Relaxed structures from a DFT study of interstitial H in amorphous In-Hf-Zn oxide (In:Hf:Zn = 3:1:2)

They can include metastable forms and reference structures, such as a clean host or a free molecule. Learned potentials proposed many of the starting structures, and made any amorphous part.

A periodic cell (HHf10In30O85Zn20, charge +1), relaxed in r2SCAN:
146
Lattice="12.2114 0 0 0 12.2114 0 0 0 12.2114" pbc="T T T"
O 6.428 8.685 0.003
O 1.292 8.754 0.025
O 3.768 10.618 0.225
O 0.485 11.783 0.174
O 3.952 1.467 0.397
O 8.854 5.155 0.396
Zn 7.553 10.188 0.63
Zn 5.023 12.064 0.589
In 9.287 7.739 0.791
In 1.809 1.31 0.907
O 7.434 2.682 0.867
O 9.421 9.877 0.93
Zn 7.979 0.749 1.003
In 6.13 6.716 1.006
O 4.226 7.622 1.025
Zn 10.698 1.9 1.086
O 11.582 5.116 1.149
O 1.964 6.263 1.127
In 0.184 7.229 1.123
Zn 4.972 9.407 1.13
In 1.797 10.381 1.232
Hf 5.416 2.669 1.358
O 2.362 3.396 1.418
O 6.155 4.752 1.736
O 6.009 0.796 2.015
Zn 0.535 3.962 1.994
O 0.146 1.923 2.138
H 3.74 4.85 2.143
O 7.79 7.307 2.198
In 8.438 4.223 2.272
O 10.912 8.024 2.273
O 6.354 9.856 2.475
O 2.136 12.027 2.472
O 8.528 11.886 2.587
O 9.791 2.65 2.749
In 3.067 7.143 2.703
O 1.87 8.895 2.805
Zn 9.75 10.251 2.843
O 3.691 5.157 3.061
O 4.837 2.876 3.311
O 5.325 7.217 3.583
In 6.737 11.613 3.631
In 2.763 3.337 3.742
O 9.826 5.37 3.695
In 0.465 0.477 3.814
Zn 5.639 5.088 3.793
Hf 7.022 8.354 3.84
O 10.952 11.42 3.812
Zn 9.599 0.873 3.856
O 0.804 4.428 3.947
O 7.324 4.029 4.157
In 10.583 7.373 4.173
O 9.052 8.877 4.243
In 11.09 3.598 4.275
O 2.166 1.532 4.543
Zn 3.332 12.085 4.528
In 6.225 2.175 4.74
O 5.25 0.208 4.822
O 2.436 7.015 4.79
O 7.913 0.895 4.929
Hf 1.864 9.194 4.853
O 3.679 10.066 4.859
O 11.164 1.598 5.046
O 11.998 8.624 5.158
O 1.191 11.092 5.167
Zn 4.308 6.976 5.303
O 6.894 9.883 5.266
In 8.556 5.248 5.407
O 7.41 7.179 5.563
Zn 11.315 10.622 5.562
O 3.13 3.876 5.796
O 5.397 5.441 5.875
In 1.552 5.306 6.021
O 10.159 3.924 6.142
O 9.911 6.975 6.173
In 5.136 10.35 6.352
O 0.553 3.463 6.594
Hf 8.703 8.66 6.575
O 9.396 10.703 6.641
In 2.188 2.132 6.698
O 5.987 2.577 6.741
O 4.993 8.082 6.707
O 3.33 0.317 6.762
In 8.163 0.152 6.87
O 1.954 8.742 6.894
Hf 11.287 2.134 7.173
Zn 4.543 4.077 7.168
In 12.095 8.216 7.3
O 0.643 0.889 7.387
O 0.105 6.077 7.387
Hf 6.357 6.457 7.413
O 12.037 10.409 7.423
O 8.092 5.145 7.453
In 1.778 11.218 7.48
O 6.338 11.653 7.62
O 9.186 1.772 7.683
In 10.421 5.164 7.831
O 2.792 6.165 7.768
In 4.935 1.072 7.864
O 3.791 10.168 8.005
Hf 3.522 8.079 8.144
O 7.53 8.053 8.131
O 10.121 8.71 8.095
In 7.468 3.227 8.248
O 3.561 2.661 8.461
O 5.804 4.716 8.583
In 10.464 10.899 8.714
O 11.196 3.321 8.806
O 5.25 7.191 9.061
O 6.568 1.598 9.288
In 1.339 5.973 9.302
O 11.251 0.587 9.442
O 0.364 7.839 9.396
O 8.648 11.787 9.411
O 10.217 5.85 9.734
O 1.742 11.021 9.672
O 5.952 9.972 9.914
Hf 6.729 11.864 9.874
O 4.556 0.222 9.96
In 10.44 7.944 10.022
O 8.528 3.411 10.098
Zn 4.82 5.39 10.139
O 3.099 8.513 10.097
In 9.641 1.632 10.217
Zn 0.235 2.93 10.225
Hf 6.736 8.143 10.22
In 3.773 10.512 10.177
Zn 0.856 9.419 10.439
Zn 0.636 0.165 10.469
In 3.825 2.16 10.534
O 11.098 9.991 10.533
O 3.032 5.704 10.74
O 0.534 4.811 10.823
O 8.587 8.145 10.933
O 1.694 1.883 10.962
O 6.409 6.151 11.191
O 5.154 3.533 11.531
In 7.241 4.188 11.489
Hf 10.662 4.941 11.545
O 10.908 2.91 11.604
Zn 2.898 7.487 11.761
O 10.93 7.08 11.879
O 6.837 11.786 11.921
Zn 2.105 4.695 12.133
Zn 10.646 11.097 12.075
O 9.687 0.604 12.186

A periodic cell (HHf10In30O85Zn20, charge +1), relaxed in HSE06:
146
Lattice="12.2114 0 0 0 12.2114 0 0 0 12.2114" pbc="T T T"
O 1.294 8.759 0.04
O 3.772 10.61 0.225
O 0.489 11.77 0.168
O 3.942 1.474 0.387
O 8.866 5.102 0.396
Zn 7.543 10.185 0.63
Zn 5.017 12.072 0.563
In 9.304 7.782 0.801
In 1.807 1.321 0.902
O 7.413 2.683 0.876
O 9.42 9.898 0.944
Zn 7.967 0.754 0.989
In 6.144 6.707 0.991
O 4.243 7.598 1.033
Zn 10.7 1.917 1.076
O 11.623 5.115 1.135
O 1.964 6.279 1.141
In 0.186 7.227 1.107
Zn 4.969 9.388 1.125
In 1.805 10.39 1.231
Hf 5.401 2.675 1.36
O 2.385 3.408 1.42
O 6.167 4.76 1.739
O 5.98 0.804 2.006
Zn 0.567 3.969 2.015
O 0.153 1.934 2.121
H 3.639 4.83 2.155
O 7.791 7.324 2.171
In 8.426 4.216 2.273
O 10.931 8.001 2.273
O 2.098 12.045 2.447
O 6.352 9.863 2.471
O 8.496 11.905 2.592
O 9.791 2.665 2.743
In 3.076 7.147 2.708
O 1.93 8.921 2.815
Zn 9.72 10.295 2.86
O 3.664 5.155 3.065
O 4.852 2.9 3.328
O 5.325 7.217 3.586
In 6.707 11.623 3.619
O 9.824 5.38 3.695
In 0.473 0.489 3.802
In 2.776 3.334 3.779
Zn 5.636 5.075 3.775
Hf 7.021 8.353 3.832
O 10.947 11.455 3.818
Zn 9.588 0.891 3.86
O 0.803 4.404 3.97
O 7.343 4.031 4.161
In 10.578 7.388 4.17
O 9.048 8.882 4.231
In 11.075 3.618 4.254
O 2.163 1.537 4.559
Zn 3.336 12.1 4.62
In 6.244 2.181 4.743
O 5.258 0.239 4.817
O 2.433 7.02 4.796
O 7.909 0.889 4.937
Hf 1.87 9.198 4.862
O 3.678 10.082 4.904
O 11.183 1.634 5.023
O 12.003 8.623 5.161
O 6.879 9.876 5.248
O 1.185 11.094 5.162
Zn 4.311 6.961 5.301
In 8.568 5.255 5.406
O 7.414 7.178 5.557
Zn 11.323 10.624 5.557
O 3.113 3.876 5.819
O 5.4 5.433 5.872
In 1.549 5.309 6.043
O 10.186 3.946 6.135
O 9.908 6.978 6.153
In 5.153 10.302 6.372
Hf 8.71 8.646 6.575
O 9.389 10.687 6.645
In 2.172 2.136 6.725
O 5.981 2.568 6.734
O 0.57 3.483 6.652
O 4.993 8.063 6.714
O 3.304 0.325 6.784
In 8.164 0.133 6.868
O 1.951 8.754 6.907
Hf 11.275 2.153 7.138
Zn 4.557 4.058 7.159
In 12.101 8.224 7.305
O 0.617 0.893 7.379
O 8.097 5.122 7.439
O 0.097 6.09 7.39
Hf 6.361 6.444 7.408
O 12.029 10.41 7.428
In 1.76 11.221 7.486
O 9.185 1.762 7.641
O 6.333 11.643 7.601
In 4.936 1.058 7.85
In 10.434 5.15 7.842
O 2.773 6.181 7.778
O 3.8 10.162 8.008
O 7.539 8.032 8.13
O 10.13 8.695 8.094
In 7.461 3.21 8.236
Hf 3.524 8.083 8.153
O 3.568 2.633 8.468
O 5.807 4.713 8.573
In 10.462 10.892 8.72
O 11.162 3.291 8.807
O 5.258 7.188 9.062
O 6.555 1.576 9.248
In 1.341 5.994 9.307
O 0.359 7.839 9.402
O 8.644 11.783 9.381
O 11.245 0.551 9.484
O 10.221 5.842 9.736
O 1.75 11.012 9.663
O 5.965 9.963 9.904
Hf 6.731 11.855 9.858
O 4.562 0.208 9.966
In 10.431 7.933 10.017
O 8.488 3.361 10.087
Zn 4.83 5.392 10.139
O 3.11 8.518 10.102
In 9.667 1.643 10.213
Zn 0.236 2.936 10.217
Hf 6.745 8.136 10.218
In 3.778 10.507 10.17
Zn 0.656 0.16 10.475
In 3.834 2.142 10.53
Zn 0.844 9.421 10.45
O 11.083 9.974 10.528
O 3.034 5.718 10.738
O 0.541 4.813 10.799
O 8.593 8.145 10.944
O 1.702 1.885 10.961
O 6.429 6.131 11.191
O 5.163 3.517 11.521
In 7.249 4.167 11.492
O 10.911 2.923 11.592
Hf 10.674 4.95 11.56
Zn 2.909 7.493 11.77
O 10.917 7.085 11.885
O 6.837 11.784 11.909
Zn 2.102 4.715 12.131
Zn 10.65 11.111 12.065
O 9.682 0.622 12.178
O 6.425 8.677 12.204

A periodic cell (HHf10In30O85Zn20, net moment 1 μB), relaxed in r2SCAN:
146
Lattice="12.2114 0 0 0 12.2114 0 0 0 12.2114" pbc="T T T"
O 6.341 8.694 0.025
O 3.668 10.577 0.09
O 0.444 11.739 0.129
O 3.961 1.424 0.397
O 8.857 5.134 0.375
Zn 7.536 10.158 0.61
O 7.414 2.644 0.843
In 9.271 7.706 0.787
Zn 4.923 11.982 0.763
In 1.775 1.271 0.878
O 9.408 9.854 0.921
Zn 7.938 0.713 0.992
Zn 10.651 1.877 1.078
O 11.54 5.075 1.125
O 1.923 6.222 1.071
In 6.05 6.727 1.066
In 0.15 7.18 1.101
O 4.162 7.668 1.062
Zn 4.923 9.448 1.21
In 1.755 10.318 1.206
Hf 5.404 2.677 1.341
O 2.296 3.334 1.378
O 6.219 4.727 1.676
O 6.04 0.781 2.022
Zn 0.491 3.91 1.968
O 0.102 1.868 2.114
O 7.799 7.255 2.187
H 4.493 10.904 2.172
In 8.435 4.232 2.264
O 10.9 7.99 2.265
O 2.094 11.979 2.416
O 6.507 9.821 2.482
O 8.559 11.898 2.594
O 9.781 2.66 2.748
In 3.008 6.964 2.689
O 1.869 8.818 2.781
Zn 9.753 10.236 2.829
O 4.866 2.815 3.288
O 3.742 5.176 3.273
O 5.396 7.218 3.549
In 2.803 3.412 3.667
Zn 5.6 5.016 3.734
O 9.809 5.363 3.71
In 6.781 11.588 3.653
In 0.476 0.469 3.797
Hf 7.066 8.311 3.841
O 10.969 11.393 3.795
Zn 9.611 0.873 3.855
O 0.771 4.451 3.905
O 7.302 4.021 4.145
In 10.594 7.347 4.178
In 11.094 3.591 4.3
O 9.087 8.864 4.255
O 2.192 1.56 4.46
Zn 3.347 12.096 4.568
In 6.231 2.159 4.741
O 5.28 0.177 4.83
O 2.395 7.034 4.84
Hf 1.883 9.16 4.814
O 3.682 10.063 4.847
O 7.926 0.887 4.941
O 11.151 1.572 5.04
O 12.007 8.613 5.14
O 1.205 11.083 5.146
Zn 4.314 6.856 5.216
O 6.919 9.845 5.287
In 8.522 5.225 5.41
Zn 11.323 10.603 5.534
O 7.426 7.16 5.582
O 3.115 3.849 5.822
O 5.424 5.404 5.921
In 1.55 5.292 5.992
O 10.112 3.892 6.142
O 9.921 6.962 6.189
In 5.15 10.297 6.341
O 0.502 3.441 6.511
In 2.165 2.125 6.636
Hf 8.688 8.653 6.584
O 3.309 0.31 6.719
O 5.994 2.551 6.747
O 4.957 8.021 6.658
O 9.361 10.703 6.661
In 8.136 0.155 6.892
O 1.927 8.767 6.897
Hf 11.271 2.114 7.182
Zn 4.531 4.058 7.183
In 12.078 8.2 7.28
O 0.646 0.886 7.373
O 0.106 6.057 7.368
Hf 6.344 6.447 7.424
O 12.001 10.407 7.392
In 1.76 11.19 7.43
O 8.082 5.135 7.465
O 6.318 11.639 7.623
O 9.167 1.766 7.714
In 4.913 1.05 7.845
In 10.414 5.167 7.801
O 2.77 6.145 7.771
O 3.798 10.148 7.973
Hf 3.499 8.05 8.101
O 7.508 8.06 8.139
O 10.106 8.703 8.094
In 7.448 3.225 8.275
O 3.551 2.636 8.456
O 5.798 4.703 8.611
In 10.431 10.889 8.695
O 11.221 3.333 8.783
O 5.229 7.187 9.057
O 6.55 1.59 9.308
In 1.322 5.961 9.304
O 11.223 0.591 9.398
O 0.32 7.813 9.378
O 8.616 11.778 9.437
O 1.707 10.992 9.615
O 10.19 5.838 9.711
O 4.525 0.199 9.904
O 5.926 9.959 9.905
Hf 6.687 11.855 9.902
In 10.399 7.931 10.015
O 8.515 3.411 10.124
O 3.051 8.481 10.055
In 3.744 10.486 10.121
In 9.597 1.599 10.214
Zn 0.234 2.905 10.219
Zn 4.8 5.375 10.152
Hf 6.687 8.134 10.246
Zn 0.609 0.135 10.426
Zn 0.833 9.394 10.404
In 3.823 2.122 10.528
O 11.069 9.978 10.508
O 3.015 5.697 10.738
O 0.524 4.784 10.815
O 1.686 1.831 10.937
O 8.545 8.142 10.945
O 6.36 6.165 11.231
O 5.115 3.532 11.519
In 7.212 4.205 11.513
Hf 10.643 4.902 11.508
O 10.896 2.867 11.58
Zn 2.88 7.487 11.758
O 10.896 7.05 11.857
O 6.755 11.752 11.943
Zn 2.146 4.649 12.134
Zn 10.637 11.075 12.069
O 9.647 0.576 12.174
O 1.236 8.714 12.203

A periodic cell (HHf10In30O85Zn20, net moment 1 μB), relaxed in HSE06:
146
Lattice="12.2114 0 0 0 12.2114 0 0 0 12.2114" pbc="T T T"
O 1.28 8.748 0.019
O 6.412 8.714 -0.001
O 0.537 11.745 0.113
O 3.793 10.568 0.179
O 3.944 1.462 0.337
O 8.849 5.124 0.388
Zn 5.029 12.045 0.43
O 7.408 2.636 0.829
Zn 7.966 0.688 0.931
In 1.79 1.3 0.881
In 9.323 7.765 0.887
O 9.505 9.893 0.911
In 6.128 6.711 0.999
O 4.242 7.602 1.025
Zn 10.664 1.911 1.064
O 11.577 5.121 1.114
O 1.943 6.254 1.083
In 0.177 7.205 1.078
Zn 5.022 9.401 1.174
In 1.857 10.354 1.218
Hf 5.392 2.669 1.311
O 2.296 3.36 1.381
O 6.225 4.733 1.671
O 5.988 0.742 1.882
Zn 0.498 3.933 1.99
O 0.106 1.879 2.099
O 7.758 7.38 2.176
In 8.399 4.194 2.259
O 10.959 7.972 2.297
O 2.109 12.022 2.429
O 8.505 11.887 2.579
O 9.768 2.662 2.735
In 3.083 6.962 2.669
O 2.022 8.854 2.797
O 5.971 9.81 2.847
Zn 9.696 10.288 2.84
O 4.847 2.777 3.253
O 3.735 5.174 3.325
In 6.656 11.687 3.485
O 5.382 7.163 3.606
In 2.792 3.423 3.676
Zn 5.617 5.041 3.703
O 9.756 5.372 3.7
In 0.467 0.489 3.781
Zn 9.565 0.902 3.833
O 10.984 11.411 3.804
O 0.734 4.441 3.933
Hf 6.998 8.328 3.893
H 4.394 9.76 4.008
O 7.286 4.003 4.146
In 10.535 7.348 4.178
O 9.048 8.88 4.212
In 11.052 3.609 4.277
O 2.122 1.618 4.485
Zn 3.27 12.173 4.599
In 6.179 2.175 4.744
O 5.211 0.146 4.793
O 2.349 7.013 4.83
Hf 1.762 9.081 4.81
O 3.831 9.885 4.79
O 7.847 0.881 4.875
O 11.119 1.599 5.023
O 11.986 8.643 5.109
O 1.427 11.083 5.095
Zn 4.254 6.766 5.247
In 8.502 5.206 5.408
O 6.985 9.723 5.483
Zn 11.2 10.628 5.546
O 7.429 7.12 5.589
O 3.071 3.862 5.835
O 5.42 5.367 5.938
In 1.494 5.287 5.994
O 10.128 3.938 6.136
O 9.926 7.022 6.183
In 5.224 10.24 6.423
O 0.492 3.466 6.593
Hf 8.652 8.65 6.589
O 9.384 10.71 6.625
O 3.288 0.332 6.733
In 2.13 2.145 6.655
O 5.96 2.542 6.734
O 4.937 7.969 6.67
In 8.15 0.148 6.794
O 1.921 8.77 6.877
Hf 11.242 2.137 7.153
Zn 4.506 4.047 7.183
O 0.602 0.875 7.31
In 12.043 8.212 7.29
O 12.005 10.413 7.332
O 0.067 6.083 7.379
Hf 6.329 6.41 7.424
In 1.747 11.206 7.408
O 8.086 5.115 7.46
O 9.142 1.761 7.62
O 6.334 11.676 7.584
In 4.885 1.064 7.834
In 10.393 5.167 7.841
O 2.734 6.163 7.767
O 3.808 10.143 7.942
Hf 3.485 8.041 8.101
O 10.092 8.754 8.114
In 7.442 3.204 8.239
O 7.512 8.009 8.168
O 3.529 2.63 8.452
O 5.794 4.691 8.604
In 10.464 10.913 8.686
O 11.142 3.32 8.794
O 5.211 7.179 9.06
O 6.511 1.595 9.257
In 1.311 5.991 9.3
O 11.24 0.598 9.398
O 0.318 7.84 9.378
O 8.643 11.785 9.383
O 1.738 11.005 9.581
O 10.149 5.892 9.736
Hf 6.712 11.872 9.772
O 4.533 0.194 9.939
O 5.936 9.954 9.86
In 10.399 7.984 10.03
O 8.48 3.356 10.085
O 3.061 8.51 10.056
In 3.756 10.486 10.127
In 9.644 1.622 10.22
Zn 0.213 2.952 10.213
Zn 4.817 5.358 10.169
Hf 6.689 8.127 10.19
Zn 0.664 0.169 10.402
Zn 0.86 9.411 10.417
In 3.801 2.152 10.506
O 11.114 10.015 10.492
O 3.014 5.711 10.723
O 0.502 4.829 10.796
O 1.671 1.874 10.923
O 8.556 8.39 10.945
O 6.444 6.165 11.182
O 5.139 3.55 11.491
In 7.241 4.175 11.491
Hf 10.645 4.953 11.535
O 10.875 2.924 11.581
Zn 2.912 7.489 11.757
O 6.892 11.743 11.807
O 10.861 7.109 11.881
Zn 2.14 4.679 12.132
Zn 10.782 11.114 12.091
O 9.704 0.583 12.158
Zn 7.847 10.073 12.158

A periodic cell (HHf10In30O85Zn20, charge -1), relaxed in r2SCAN:
146
Lattice="12.2114 0 0 0 12.2114 0 0 0 12.2114" pbc="T T T"
O 6.319 8.709 0.064
O 0.424 11.743 0.112
O 3.981 1.408 0.431
O 8.854 5.153 0.36
Zn 7.525 10.168 0.657
O 7.44 2.685 0.803
In 9.266 7.712 0.803
In 1.782 1.256 0.878
O 9.423 9.859 0.925
Zn 4.9 11.941 0.856
Zn 7.943 0.743 0.984
O 4.137 7.658 1.028
Zn 10.644 1.883 1.074
O 11.523 5.064 1.112
O 1.906 6.205 1.083
In 6.041 6.747 1.107
In 0.136 7.165 1.096
Zn 4.822 9.468 1.143
In 1.77 10.315 1.168
Hf 5.43 2.667 1.353
O 2.289 3.33 1.375
O 6.212 4.732 1.693
Zn 0.475 3.899 1.953
O 6.114 0.862 2.074
O 0.099 1.866 2.103
O 7.83 7.187 2.215
H 4.604 10.757 2.151
In 8.441 4.261 2.256
O 10.896 7.964 2.275
O 2.059 11.968 2.411
O 6.824 9.823 2.552
O 8.629 11.975 2.586
O 9.797 2.697 2.741
In 3.003 6.977 2.677
O 1.865 8.82 2.775
Zn 9.727 10.259 2.837
O 4.854 2.836 3.302
O 3.741 5.199 3.292
O 5.408 7.254 3.519
In 6.813 11.616 3.608
In 2.795 3.421 3.652
Zn 5.599 4.988 3.734
O 9.82 5.365 3.732
In 0.477 0.458 3.786
O 10.986 11.373 3.804
Zn 9.624 0.909 3.863
O 0.777 4.463 3.887
Hf 7.112 8.31 3.851
O 7.311 4.004 4.142
In 10.607 7.338 4.198
In 11.108 3.601 4.309
O 9.129 8.858 4.304
O 2.2 1.556 4.442
Zn 3.354 12.068 4.552
In 6.226 2.138 4.729
O 5.297 0.136 4.82
O 2.406 7.037 4.844
Hf 1.889 9.152 4.808
O 3.689 10.038 4.878
O 7.928 0.882 4.95
O 11.151 1.574 5.033
O 12.023 8.601 5.141
O 1.228 11.082 5.147
Zn 4.341 6.855 5.185
In 8.513 5.21 5.415
O 6.964 9.775 5.391
Zn 11.315 10.592 5.53
O 7.446 7.128 5.605
O 3.117 3.847 5.814
O 5.432 5.393 5.917
In 1.564 5.296 5.99
O 10.109 3.885 6.147
O 9.941 6.959 6.224
In 5.173 10.291 6.345
O 0.498 3.437 6.471
In 2.166 2.122 6.614
Hf 8.667 8.659 6.594
O 3.313 0.313 6.706
O 5.995 2.542 6.741
O 4.961 7.994 6.657
O 9.356 10.717 6.68
In 8.124 0.157 6.903
O 1.912 8.759 6.902
Hf 11.268 2.12 7.188
Zn 4.529 4.056 7.183
In 12.056 8.198 7.28
O 0.646 0.892 7.357
O 0.118 6.052 7.363
Hf 6.341 6.446 7.433
O 11.988 10.407 7.374
In 1.753 11.188 7.401
O 8.08 5.122 7.471
O 6.313 11.649 7.638
O 9.166 1.77 7.719
In 4.908 1.053 7.849
In 10.412 5.187 7.789
O 2.774 6.127 7.77
O 3.803 10.14 7.962
Hf 3.489 8.043 8.083
O 10.089 8.723 8.108
O 7.502 8.045 8.164
In 7.447 3.224 8.278
O 3.55 2.64 8.458
O 5.794 4.703 8.619
In 10.424 10.897 8.691
O 11.251 3.355 8.768
O 5.218 7.19 9.07
O 6.559 1.599 9.326
In 1.318 5.968 9.301
O 11.217 0.612 9.373
O 0.289 7.806 9.373
O 8.603 11.786 9.452
O 1.668 10.992 9.566
O 10.177 5.849 9.7
O 4.521 0.208 9.877
O 5.917 9.964 9.922
Hf 6.671 11.861 9.934
In 10.376 7.943 10.022
O 3.001 8.46 10.018
O 8.53 3.432 10.12
In 3.704 10.493 10.097
In 9.581 1.595 10.214
Zn 0.238 2.906 10.224
Zn 4.793 5.381 10.16
Hf 6.667 8.14 10.269
Zn 0.6 0.132 10.416
Zn 0.827 9.388 10.39
In 3.834 2.111 10.543
O 11.061 9.988 10.502
O 3.005 5.691 10.738
O 0.516 4.79 10.813
O 1.693 1.827 10.939
O 8.525 8.147 10.964
O 6.34 6.177 11.256
O 5.113 3.528 11.522
In 7.207 4.222 11.501
Hf 10.626 4.902 11.49
O 10.895 2.868 11.567
Zn 2.854 7.491 11.736
O 10.879 7.048 11.854
O 6.747 11.763 11.971
Zn 2.142 4.646 12.134
Zn 10.64 11.075 12.08
O 9.649 0.583 12.16
O 1.203 8.691 12.192
O 3.546 10.606 12.18

A periodic cell (HHf10In30O85Zn20, charge -1), relaxed in HSE06:
146
Lattice="12.2114 0 0 0 12.2114 0 0 0 12.2114" pbc="T T T"
O 6.324 8.703 0.062
O 0.429 11.73 0.106
O 3.965 1.413 0.411
O 8.861 5.107 0.362
Zn 7.516 10.166 0.668
O 7.415 2.697 0.811
In 9.286 7.754 0.82
Zn 4.891 11.945 0.811
Zn 7.936 0.76 0.949
In 1.779 1.269 0.873
O 9.425 9.88 0.944
O 4.155 7.625 1.03
Zn 10.649 1.901 1.059
O 11.558 5.065 1.105
O 1.902 6.213 1.11
In 6.066 6.748 1.093
In 0.138 7.164 1.09
Zn 4.804 9.447 1.115
In 1.772 10.324 1.167
Hf 5.41 2.678 1.344
O 2.31 3.336 1.385
O 6.205 4.746 1.698
O 6.08 0.873 2.038
Zn 0.503 3.905 1.973
O 0.103 1.872 2.087
H 4.632 10.75 2.129
O 7.833 7.213 2.196
In 8.427 4.257 2.255
O 10.915 7.94 2.282
O 2.032 11.982 2.386
O 6.84 9.845 2.586
O 8.603 12.013 2.572
O 9.796 2.717 2.728
In 3.014 6.982 2.682
O 1.919 8.839 2.784
Zn 9.69 10.307 2.858
O 4.866 2.855 3.306
O 3.727 5.214 3.342
O 5.415 7.258 3.527
In 6.775 11.668 3.556
In 2.807 3.424 3.68
Zn 5.606 4.992 3.72
O 9.814 5.378 3.731
In 0.485 0.471 3.778
O 10.973 11.413 3.814
Zn 9.615 0.931 3.861
O 0.77 4.434 3.911
Hf 7.112 8.315 3.862
O 7.329 4.007 4.143
In 10.601 7.352 4.204
In 11.085 3.623 4.28
O 9.13 8.864 4.305
O 2.2 1.56 4.452
Zn 3.362 12.076 4.614
In 6.232 2.158 4.735
O 5.304 0.17 4.803
Hf 1.899 9.15 4.82
O 7.917 0.884 4.941
O 2.394 7.038 4.857
O 3.695 10.049 4.916
O 11.168 1.616 5.007
O 12.028 8.599 5.147
O 1.224 11.08 5.138
Zn 4.334 6.821 5.185
In 8.525 5.214 5.417
O 6.97 9.722 5.44
Zn 11.327 10.588 5.522
O 7.454 7.11 5.605
O 3.102 3.842 5.832
O 5.438 5.375 5.919
In 1.559 5.296 6.015
O 10.139 3.908 6.137
O 9.938 6.959 6.214
In 5.189 10.238 6.368
O 0.523 3.456 6.538
In 2.155 2.12 6.629
Hf 8.664 8.646 6.6
O 3.291 0.312 6.728
O 5.983 2.528 6.737
O 4.953 7.96 6.666
O 9.348 10.706 6.696
In 8.12 0.141 6.881
O 1.909 8.774 6.916
Hf 11.26 2.141 7.152
Zn 4.538 4.032 7.179
O 0.621 0.891 7.332
In 12.059 8.204 7.287
O 0.107 6.065 7.37
Hf 6.342 6.426 7.432
O 11.98 10.405 7.377
In 1.731 11.191 7.402
O 8.084 5.091 7.461
O 6.312 11.641 7.618
O 9.159 1.756 7.672
In 4.906 1.034 7.843
In 10.417 5.181 7.801
O 2.752 6.135 7.784
O 3.821 10.124 7.967
Hf 3.489 8.04 8.093
O 10.095 8.712 8.111
O 7.511 8.013 8.176
In 7.438 3.202 8.265
O 3.554 2.611 8.463
O 5.793 4.696 8.613
In 10.419 10.893 8.692
O 11.206 3.331 8.768
O 5.223 7.184 9.076
O 6.54 1.577 9.29
In 1.313 5.985 9.309
O 11.218 0.585 9.398
O 0.284 7.806 9.381
O 8.606 11.795 9.443
O 1.677 10.984 9.555
O 10.18 5.845 9.707
O 4.524 0.192 9.879
O 5.933 9.952 9.917
Hf 6.677 11.851 9.914
In 10.368 7.936 10.022
O 3.006 8.462 10.024
O 8.487 3.381 10.105
In 3.707 10.486 10.088
In 9.604 1.602 10.199
Zn 0.229 2.912 10.213
Zn 4.8 5.383 10.164
Hf 6.681 8.131 10.265
Zn 0.617 0.126 10.419
Zn 0.817 9.389 10.399
In 3.837 2.093 10.534
O 11.049 9.978 10.496
O 3.003 5.701 10.742
O 0.521 4.791 10.794
O 1.693 1.833 10.938
O 8.532 8.15 10.98
O 6.362 6.16 11.255
O 5.117 3.515 11.508
In 7.217 4.207 11.495
Hf 10.64 4.916 11.509
O 10.89 2.885 11.554
Zn 2.859 7.492 11.742
O 10.869 7.057 11.865
O 6.753 11.758 11.956
O 9.651 0.602 12.144
Zn 2.138 4.663 12.141
Zn 10.638 11.087 12.067
O 1.206 8.693 12.209
O 3.54 10.59 12.17
